Simulation summary

Q: What does PBEsol give for Si: the Si(001) surface with 1 N and 3 O added, structure ce093e?
A: The E − E_start is 0.20 eV.

Task: estimate the PBEsol result for HfO2: monoclinic HfO2 with 1 F, 1 La and 1 O added, and 1 Hf removed, in charge state −2, structure 4abe31.
Answer: E − E_start 1.13 eV

Task: estimate the PBEsol result for SiC: 4H-SiC with 1 Al and 3 C added, and 3 Si removed, structure b7be10.
Answer: E − E_start -1.75 eV